Calculated properties

| compound | space group | theory | absorptive part of the interband relative permittivity at 0.5 eV | absorptive part of the interband relative permittivity at 0.75 eV | absorptive part of the interband relative permittivity at 1 eV | absorptive part of the interband relative permittivity at 1.25 eV | absorptive part of the interband relative permittivity at 1.5 eV | absorptive part of the interband relative permittivity at 2 eV |
|---|---|---|---|---|---|---|---|---|
| Ta2VIr | Fm-3m | DFT (r2SCAN) | 46 | 56 | 96 | 55 | 50 | 36 |